We ran r²SCAN + transition-state theory with a kT/h prefactor on a regular Hf-O bond near the interface of amorphous HfO2 on amorphous InGa3Zn2O8 (3.0 Å into the amorphous HfO2 from interface 1, total charge 0, reaction: Hf-O + H2 → Hf-H + H-O) (remark: one path at one site in one model; the reactants have a lower arrangement; not checked against measurements) and found that its log10 of the forward rate constant (s⁻¹) from the ZPE-corrected barrier at 125 °C is 8.6 and its log10 of the forward rate constant (s⁻¹) from the ZPE-corrected barrier at 400 °C is 10.6.
We ran RPBE + transition-state theory with a kT/h prefactor on a regular Si–O bond near the a-SiO$_2$/a-InGaZnO$_4$ interface (model 2) (2.1 Å into the amorphous SiO2 from interface 1, total charge 0, reaction: Si-O + H2 → Si-H + H-O) (remark: one path at one site in one model; may include a change elsewhere in the stack; the reactants have a lower arrangement; not checked against measurements) and found that its log10 of the forward rate constant (s⁻¹) from the ZPE-corrected barrier at 125 °C is -16.3 and its log10 of the forward rate constant (s⁻¹) from the ZPE-corrected barrier at 400 °C is -4.1.
We ran r²SCAN + transition-state theory with a kT/h prefactor on oxygen atom at a regular site near the amorphous HfO$_2$/amorphous InGaZn$_4$O$_7$ interface (1.8 Å into the amorphous HfO2 from interface 2, total charge +1, reaction: O-H → H on another O, sought towards the channel's middle) (remark: one path at one site in one model; not checked against measurements) and found that its log10 of the forward rate constant (s⁻¹) from the ZPE-corrected barrier at 125 °C is 4.6 and its log10 of the forward rate constant (s⁻¹) from the ZPE-corrected barrier at 400 °C is 8.2.
When an O vacancy near the SiO$_2$/4H-SiC interface on the polar basal-plane faces (5.2 Å into the amorphous SiO2 from interface 1, the Si face, (0001), of 4H-SiC against SiO2, total charge 0, reaction: Si-Si + HF → Si-F + H-Si) is calculated with HSE06 + transition-state theory with a kT/h prefactor (remark: one path at one site in one model; not checked against measurements), the log10 of the forward rate constant (s⁻¹) from the ZPE-corrected barrier at 125 °C is -4.9, the log10 of the forward rate constant (s⁻¹) from the ZPE-corrected barrier at 400 °C is 2.6, the decadic logarithm of the ZPVE-corrected rate constant of the reverse reaction in s⁻¹ at 125 °C is -34.5 and the decadic logarithm of the ZPVE-corrected rate constant of the reverse reaction in s⁻¹ at 400 °C is -14.9.
When oxygen atom at a regular site near the amorphous HfO$_2$/amorphous In$_2$O$_3$ interface (5.4 Å into the amorphous HfO2 from interface 1, total charge +1, reaction: O-H → H on another O, sought towards the channel's middle) is calculated with r²SCAN + transition-state theory with a kT/h prefactor (remark: one path at one site in one model; not checked against measurements), the log10 of the forward rate constant (s⁻¹) from the ZPE-corrected barrier at 125 °C is 9.3, the log10 of the forward rate constant (s⁻¹) from the ZPE-corrected barrier at 400 °C is 11.0, the decadic logarithm of the ZPVE-corrected rate constant of the reverse reaction in s⁻¹ at 125 °C is 4.8 and the decadic logarithm of the ZPVE-corrected rate constant of the reverse reaction in s⁻¹ at 400 °C is 8.4.
When a regular Si-O bond near the interface of Al2O3 on Si(001) (0.0 Å into the Si from interface 1, the upper (001) face of Si against Al2O3, total charge 0, reaction: Si-O + H2O → Si-OH + H-O) is calculated with r²SCAN+rVV10 + transition-state theory with a kT/h prefactor (remark: one path at one site in one model; the bonds that change differ from those named; not checked against measurements), the log10 of the forward rate constant (s⁻¹) from the ZPE-corrected barrier at 125 °C is -13.4, the log10 of the forward rate constant (s⁻¹) from the ZPE-corrected barrier at 400 °C is -2.4, the decadic logarithm of the ZPVE-corrected rate constant of the reverse reaction in s⁻¹ at 125 °C is 2.6 and the decadic logarithm of the ZPVE-corrected rate constant of the reverse reaction in s⁻¹ at 400 °C is 7.1.
When a dangling bond of Si3≡Si• type near the Si(001)/SiO$_2$ interface (0.7 Å into the Si from interface 2, total charge 0, reaction: Si• + H2 → Si-H + H) is calculated with HISS + transition-state theory with a kT/h prefactor (remark: one path at one site in one model; the released atom ends up bonded, not free; an end point may not be fully relaxed; more than one step, with one saddle converged; the same calculation in HSE06 missed its lab check), the log10 of the forward rate constant (s⁻¹) from the ZPE-corrected barrier at 125 °C is -0.1 and the log10 of the forward rate constant (s⁻¹) from the ZPE-corrected barrier at 400 °C is 5.5.
When near-interfacial V_O in an amorphous Al$_2$O$_3$/InGaZn$_4$O$_7$ bilayer, both layers amorphous (2.2 Å into the amorphous InGaZn4O7 from interface 1, total charge +2, reaction: H in the O vacancy + H on a nearby anion → the vacancy + H2) is calculated with HISS + transition-state theory with a kT/h prefactor (remark: one path at one site in one model; the reactants have a lower arrangement; not checked against measurements), the log10 of the forward rate constant (s⁻¹) from the ZPE-corrected barrier at 125 °C is -3.6 and the log10 of the forward rate constant (s⁻¹) from the ZPE-corrected barrier at 400 °C is 3.4.
When V_O near the interface of an amorphous Al$_2$O$_3$ layer on bixbyite In$_2$O$_3$(001) (0.0 Å into the bixbyite In2O3 from interface 1, total charge 0, reaction: the O vacancy + H2 → 2 H on its cations) is calculated with r²SCAN + transition-state theory with a kT/h prefactor (remark: one path at one site in one model; not checked against measurements), the log10 of the forward rate constant (s⁻¹) from the ZPE-corrected barrier at 125 °C is 3.6, the log10 of the forward rate constant (s⁻¹) from the ZPE-corrected barrier at 400 °C is 7.6, the decadic logarithm of the ZPVE-corrected rate constant of the reverse reaction in s⁻¹ at 125 °C is 2.0 and the decadic logarithm of the ZPVE-corrected rate constant of the reverse reaction in s⁻¹ at 400 °C is 6.7.
When a near-interface Si dangling bond with two Si neighbours and one O neighbour in La:HfO$_2$/SiO$_2$/Si(001) (0.5 Å into the Si from interface 1, the upper (001) face of Si against SiO2, total charge 0, reaction: Si• + H2 → Si-H + H) is calculated with r²SCAN+rVV10 + transition-state theory with a kT/h prefactor (remark: one path at one site in one model; the released atom ends up bonded, not free; may include a change elsewhere in the stack; the same calculation in HSE06 missed its lab check), the log10 of the forward rate constant (s⁻¹) from the ZPE-corrected barrier at 125 °C is 2.6 and the log10 of the forward rate constant (s⁻¹) from the ZPE-corrected barrier at 400 °C is 7.0.
When regular In-O bonding site near the all-amorphous interface of Al$_2$O$_3$ on InGaZnO$_4$ (2.0 Å into the amorphous InGaZnO4 from interface 1, total charge 0, reaction: In-O + H2O → In-OH + H-O) is calculated with r²SCAN+rVV10 + transition-state theory with a kT/h prefactor (remark: one path at one site in one model; the bonds that change differ from those named; not checked against measurements), the log10 of the forward rate constant (s⁻¹) from the ZPE-corrected barrier at 125 °C is 9.7, the log10 of the forward rate constant (s⁻¹) from the ZPE-corrected barrier at 400 °C is 11.2, the decadic logarithm of the ZPVE-corrected rate constant of the reverse reaction in s⁻¹ at 125 °C is 7.8 and the decadic logarithm of the ZPVE-corrected rate constant of the reverse reaction in s⁻¹ at 400 °C is 10.1.
We ran RPBE + transition-state theory with a kT/h prefactor on an O vacancy near the SiO$_2$/Si$_{0.75}$Ge$_{0.25}$(001) interface, Si$_{0.75}$Ge$_{0.25}$ coherently strained to Si (0.9 Å into the Si0.75Ge0.25 from interface 1, total charge 0, reaction: Si-Si + H2 → Si-H + H-Si) (remark: one path at one site in one model; the reactants have a lower arrangement; not checked against measurements) and found that its log10 of the forward rate constant (s⁻¹) from the ZPE-corrected barrier at 125 °C is -5.4 and its log10 of the forward rate constant (s⁻¹) from the ZPE-corrected barrier at 400 °C is 2.3.
When near-interfacial V_O in an amorphous Al$_2$O$_3$/InGa$_3$Zn$_2$O$_8$ bilayer, both layers amorphous (0.7 Å into the amorphous Al2O3 from interface 1, total charge +1, reaction: H in the O vacancy → the vacancy + H on a nearby anion) is calculated with HSE06 + transition-state theory with a kT/h prefactor (remark: one path at one site in one model; not checked against measurements), the log10 of the forward rate constant (s⁻¹) from the ZPE-corrected barrier at 125 °C is -18.7 and the log10 of the forward rate constant (s⁻¹) from the ZPE-corrected barrier at 400 °C is -5.6.
We ran HISS + transition-state theory with a kT/h prefactor on regular Al-O bonding site near the all-amorphous interface of ZrO$_2$ on Al$_2$O$_3$ (1.0 Å into the amorphous Al2O3 from interface 1, total charge 0, reaction: among the atoms of Al-O + HF, a step that breaks Zr-F, Zr-F, O-Al, O-H and Al-O and forms O-H, Al-F and Al-F) (remark: one path at one site in one model; a more direct path may be much lower; an end point may not be fully relaxed; not checked against measurements) and found that its log10 of the forward rate constant (s⁻¹) from the ZPE-corrected barrier at 125 °C is -4.3, its log10 of the forward rate constant (s⁻¹) from the ZPE-corrected barrier at 400 °C is 3.0, its decadic logarithm of the ZPVE-corrected rate constant of the reverse reaction in s⁻¹ at 125 °C is -7.6 and its decadic logarithm of the ZPVE-corrected rate constant of the reverse reaction in s⁻¹ at 400 °C is 1.0.
We ran HISS + transition-state theory with a kT/h prefactor on a Ge dangling bond (backed by two Ge and one O) near the interface of GeO2 on Ge(001) (0.9 Å into the Ge from interface 1, total charge -1, reaction: Ge-H + H in a bond of the channel → bare Ge + H2) (remark: one path at one site in one model; the bonds that change differ from those named; not checked against measurements) and found that its log10 of the forward rate constant (s⁻¹) from the ZPE-corrected barrier at 125 °C is 1.2, its log10 of the forward rate constant (s⁻¹) from the ZPE-corrected barrier at 400 °C is 6.2, its decadic logarithm of the ZPVE-corrected rate constant of the reverse reaction in s⁻¹ at 125 °C is -2.9 and its decadic logarithm of the ZPVE-corrected rate constant of the reverse reaction in s⁻¹ at 400 °C is 3.8.
When near-interfacial V_O in an amorphous Al$_2$O$_3$/In$_3$GaZn$_2$O$_8$ bilayer, both layers amorphous (2.4 Å into the amorphous In3GaZn2O8 from interface 2, total charge +1, reaction: H in the O vacancy → the vacancy + H on a nearby anion) is calculated with r²SCAN + transition-state theory with a kT/h prefactor (remark: one path at one site in one model; may include a change elsewhere in the stack; an end point may not be fully relaxed; not checked against measurements), the log10 of the forward rate constant (s⁻¹) from the ZPE-corrected barrier at 125 °C is 2.3, the log10 of the forward rate constant (s⁻¹) from the ZPE-corrected barrier at 400 °C is 6.9, the decadic logarithm of the ZPVE-corrected rate constant of the reverse reaction in s⁻¹ at 125 °C is 2.2 and the decadic logarithm of the ZPVE-corrected rate constant of the reverse reaction in s⁻¹ at 400 °C is 6.8.
We ran LC-ωPBE + transition-state theory with a kT/h prefactor on a Ga dangling bond (backed by two As and one O) near the interface of Al2O3 on cation-terminated In0.5Ga0.5As(001) (0.5 Å into the In0.5Ga0.5As from interface 1, the upper cation-terminated (001) face of In0.5Ga0.5As against Al2O3, total charge 0, reaction: Ga• + H2 → Ga-H + H) (remark: one path at one site in one model; the released atom ends up bonded, not free; not checked against measurements) and found that its log10 of the forward rate constant (s⁻¹) from the ZPE-corrected barrier at 125 °C is 1.6 and its log10 of the forward rate constant (s⁻¹) from the ZPE-corrected barrier at 400 °C is 6.5.
We ran HISS + transition-state theory with a kT/h prefactor on oxygen atom at a regular site near the amorphous HfO$_2$/amorphous In$_3$GaZn$_2$O$_8$ interface (4.0 Å into the amorphous In3GaZn2O8 from interface 1, total charge +1, reaction: O-H → H on another O, sought towards the channel's middle) (remark: one path at one site in one model; not checked against measurements) and found that its log10 of the forward rate constant (s⁻¹) from the ZPE-corrected barrier at 125 °C is 10.2 and its log10 of the forward rate constant (s⁻¹) from the ZPE-corrected barrier at 400 °C is 11.6.
When a dangling bond on an N atom bonded to two Si, near the Si$_3$N$_4$–Si(001) interface (1.6 Å into the amorphous Si3N4 from interface 2, total charge 0, reaction: N-H → bare N + H in a nearby bond) is calculated with RPBE + transition-state theory with a kT/h prefactor (remark: one path at one site in one model; not checked against measurements), the log10 of the forward rate constant (s⁻¹) from the ZPE-corrected barrier at 125 °C is -20.2, the log10 of the forward rate constant (s⁻¹) from the ZPE-corrected barrier at 400 °C is -6.4, the decadic logarithm of the ZPVE-corrected rate constant of the reverse reaction in s⁻¹ at 125 °C is 3.9 and the decadic logarithm of the ZPVE-corrected rate constant of the reverse reaction in s⁻¹ at 400 °C is 7.8.
When a Si dangling bond (backed by two Si and one Ge) near the interface of HfO2/SiO2 on Si0.5Ge0.5(001) strained to Si (0.5 Å into the Si0.5Ge0.5 from interface 1, the upper (001) face of Si0.5Ge0.5 against SiO2, total charge 0, reaction: Si• + H2 → Si-H + H) is calculated with LC-ωPBE + transition-state theory with a kT/h prefactor (remark: one path at one site in one model; the bonds that change differ from those named; the released atom ends up bonded, not free; the same calculation in HSE06 missed its lab check), the log10 of the forward rate constant (s⁻¹) from the ZPE-corrected barrier at 125 °C is -4.2, the log10 of the forward rate constant (s⁻¹) from the ZPE-corrected barrier at 400 °C is 3.0, the decadic logarithm of the ZPVE-corrected rate constant of the reverse reaction in s⁻¹ at 125 °C is -1.7 and the decadic logarithm of the ZPVE-corrected rate constant of the reverse reaction in s⁻¹ at 400 °C is 4.5.
We ran HISS + transition-state theory with a kT/h prefactor on near-interfacial V_O in an amorphous Al$_2$O$_3$/SiO$_2$ bilayer, both layers amorphous (0.6 Å into the amorphous Al2O3 from interface 1, total charge +1, reaction: H in the O vacancy → the vacancy + H on a nearby anion) (remark: one path at one site in one model; not checked against measurements) and found that its log10 of the forward rate constant (s⁻¹) from the ZPE-corrected barrier at 125 °C is -14.2, its log10 of the forward rate constant (s⁻¹) from the ZPE-corrected barrier at 400 °C is -2.9, its decadic logarithm of the ZPVE-corrected rate constant of the reverse reaction in s⁻¹ at 125 °C is 8.7 and its decadic logarithm of the ZPVE-corrected rate constant of the reverse reaction in s⁻¹ at 400 °C is 10.7.
We ran HISS + transition-state theory with a kT/h prefactor on a regular Al-O bond near the interface of Al2O3 on GaN(0001) (1.6 Å into the amorphous Al2O3 from interface 1, the Ga face, (0001), of GaN against Al2O3, total charge 0, reaction: Al-O + H2O → Al-OH + H-O) (remark: one path at one site in one model; the bonds that change differ from those named; more than one step, with one saddle converged; not checked against measurements) and found that its log10 of the forward rate constant (s⁻¹) from the ZPE-corrected barrier at 125 °C is 0.5, its log10 of the forward rate constant (s⁻¹) from the ZPE-corrected barrier at 400 °C is 5.8, its decadic logarithm of the ZPVE-corrected rate constant of the reverse reaction in s⁻¹ at 125 °C is 6.4 and its decadic logarithm of the ZPVE-corrected rate constant of the reverse reaction in s⁻¹ at 400 °C is 9.3.
We ran r²SCAN + transition-state theory with a kT/h prefactor on a dangling bond of Si3≡Si• type near the Si(001)/Si$_2$N$_2$O interface (1.0 Å into the Si from interface 2, total charge 0, reaction: Si-H → bare Si + H in a nearby bond) (remark: one path at one site in one model; the same calculation in HSE06 missed its lab check) and found that its log10 of the forward rate constant (s⁻¹) from the ZPE-corrected barrier at 125 °C is -16.0, its log10 of the forward rate constant (s⁻¹) from the ZPE-corrected barrier at 400 °C is -3.9, its decadic logarithm of the ZPVE-corrected rate constant of the reverse reaction in s⁻¹ at 125 °C is 6.9 and its decadic logarithm of the ZPVE-corrected rate constant of the reverse reaction in s⁻¹ at 400 °C is 9.6.
We ran r²SCAN + transition-state theory with a kT/h prefactor on a threefold-coordinated Si atom with one dangling bond and three N neighbours, near the interface between Si$_3$N$_4$ and the polar faces of GaN (5.1 Å into the amorphous Si3N4 from interface 2, the N face, (000-1), of GaN against Si3N4, total charge 0, reaction: Si-H → bare Si + H on a nearby anion) (remark: one path at one site in one model; not checked against measurements) and found that its log10 of the forward rate constant (s⁻¹) from the ZPE-corrected barrier at 125 °C is -12.1, its log10 of the forward rate constant (s⁻¹) from the ZPE-corrected barrier at 400 °C is -1.6, its decadic logarithm of the ZPVE-corrected rate constant of the reverse reaction in s⁻¹ at 125 °C is 7.3 and its decadic logarithm of the ZPVE-corrected rate constant of the reverse reaction in s⁻¹ at 400 °C is 9.9.
When an O vacancy near the interface of amorphous ZrO2 on amorphous SiO2 (2.7 Å into the amorphous ZrO2 from interface 1, total charge +1, reaction: H in the O vacancy → the vacancy + H on a nearby anion) is calculated with HISS + transition-state theory with a kT/h prefactor (remark: one path at one site in one model; not checked against measurements), the log10 of the forward rate constant (s⁻¹) from the ZPE-corrected barrier at 125 °C is -26.2 and the log10 of the forward rate constant (s⁻¹) from the ZPE-corrected barrier at 400 °C is -10.0.
We ran RPBE + transition-state theory with a kT/h prefactor on a •N≡Si2Ga center near the Si$_3$N$_4$ interface with polar Al$_{0.25}$Ga$_{0.75}$N surfaces (1.1 Å into the amorphous Si3N4 from interface 1, the metal face, (0001), of Al0.25Ga0.75N against Si3N4, total charge 0, reaction: N• + H2 → N-H + H) (remark: one path at one site in one model; the released atom ends up bonded, not free; more than one step, with one saddle converged; not checked against measurements) and found that its log10 of the forward rate constant (s⁻¹) from the ZPE-corrected barrier at 125 °C is 10.6, its log10 of the forward rate constant (s⁻¹) from the ZPE-corrected barrier at 400 °C is 11.8, its decadic logarithm of the ZPVE-corrected rate constant of the reverse reaction in s⁻¹ at 125 °C is -10.2 and its decadic logarithm of the ZPVE-corrected rate constant of the reverse reaction in s⁻¹ at 400 °C is -0.5.
When an O vacancy near the interface of amorphous Al2O3 on monolayer MoS2 (1.5 Å into the amorphous Al2O3 from interface 1, total charge +1, reaction: H in the O vacancy → the vacancy + H on a nearby anion) is calculated with r²SCAN+rVV10 + transition-state theory with a kT/h prefactor (remark: one path at one site in one model; not checked against measurements), the log10 of the forward rate constant (s⁻¹) from the ZPE-corrected barrier at 125 °C is -18.8, the log10 of the forward rate constant (s⁻¹) from the ZPE-corrected barrier at 400 °C is -5.6, the decadic logarithm of the ZPVE-corrected rate constant of the reverse reaction in s⁻¹ at 125 °C is -1.6 and the decadic logarithm of the ZPVE-corrected rate constant of the reverse reaction in s⁻¹ at 400 °C is 4.6.
When an oxygen vacancy near the a-Al$_2$O$_3$/β-Ga$_2$O$_3$($\bar{2}$01) interface (1.1 Å into the β-Ga2O3 from interface 1, total charge 0, reaction: the O vacancy + H2 → 2 H on its cations) is calculated with HSE06 + transition-state theory with a kT/h prefactor (remark: one path at one site in one model; not checked against measurements), the log10 of the forward rate constant (s⁻¹) from the ZPE-corrected barrier at 125 °C is 10.8, the log10 of the forward rate constant (s⁻¹) from the ZPE-corrected barrier at 400 °C is 11.9, the decadic logarithm of the ZPVE-corrected rate constant of the reverse reaction in s⁻¹ at 125 °C is -3.2 and the decadic logarithm of the ZPVE-corrected rate constant of the reverse reaction in s⁻¹ at 400 °C is 3.6.
We ran HISS + transition-state theory with a kT/h prefactor on a near-interface Si dangling-bond defect (two Ge neighbors, one O neighbor) in HfO$_2$/SiO$_2$/strained Si$_{0.75}$Ge$_{0.25}$(001) (lattice-matched in plane to Si) (0.4 Å into the Si0.75Ge0.25 from interface 4, the lower (001) face of Si0.75Ge0.25 against SiO2, total charge 0, reaction: among the atoms of Si-Cl + H2O, a step that breaks Si-Cl and forms Si-O, Hf-Cl and Cl-H) (remark: one path at one site in one model; a more direct path may be much lower; the reactants have a lower arrangement; not checked against measurements) and found that its log10 of the forward rate constant (s⁻¹) from the ZPE-corrected barrier at 125 °C is 7.2 and its log10 of the forward rate constant (s⁻¹) from the ZPE-corrected barrier at 400 °C is 9.7.
When a Ge dangling bond (backed by two Si and one Ge) near the interface of SiO2 on relaxed Si0.5Ge0.5(001) (1.4 Å into the Si0.5Ge0.5 from interface 1, total charge 0, reaction: Ge-H → bare Ge + H in a nearby bond) is calculated with r²SCAN + transition-state theory with a kT/h prefactor (remark: one path at one site in one model; the same calculation in HSE06 missed its lab check), the log10 of the forward rate constant (s⁻¹) from the ZPE-corrected barrier at 125 °C is -13.3, the log10 of the forward rate constant (s⁻¹) from the ZPE-corrected barrier at 400 °C is -2.4, the decadic logarithm of the ZPVE-corrected rate constant of the reverse reaction in s⁻¹ at 125 °C is 6.7 and the decadic logarithm of the ZPVE-corrected rate constant of the reverse reaction in s⁻¹ at 400 °C is 9.4.
We ran r²SCAN+rVV10 + transition-state theory with a kT/h prefactor on a dangling bond of Si3≡Si• type near the Si(001)/HfO$_2$ interface (0.7 Å into the Si from interface 2, the lower (001) face of Si against HfO2, total charge 0, reaction: Si• + H2 → Si-H + H) (remark: one path at one site in one model; the released atom ends up bonded, not free; the same calculation in HSE06 missed its lab check) and found that its log10 of the forward rate constant (s⁻¹) from the ZPE-corrected barrier at 125 °C is 2.6, its log10 of the forward rate constant (s⁻¹) from the ZPE-corrected barrier at 400 °C is 7.0, its decadic logarithm of the ZPVE-corrected rate constant of the reverse reaction in s⁻¹ at 125 °C is 2.5 and its decadic logarithm of the ZPVE-corrected rate constant of the reverse reaction in s⁻¹ at 400 °C is 7.0.
We ran r²SCAN+rVV10 + transition-state theory with a kT/h prefactor on a near-interface Ga dangling bond backed by three N, Al$_2$O$_3$ on Al$_{0.25}$Ga$_{0.75}$N(0001) (0.9 Å into the Al0.25Ga0.75N from interface 1, the Ga face, (0001), of Al0.25Ga0.75N against Al2O3, total charge 0, reaction: Ga• + H2 → Ga-H + H) (remark: one path at one site in one model; not checked against measurements) and found that its log10 of the forward rate constant (s⁻¹) from the ZPE-corrected barrier at 125 °C is 7.0 and its log10 of the forward rate constant (s⁻¹) from the ZPE-corrected barrier at 400 °C is 9.7.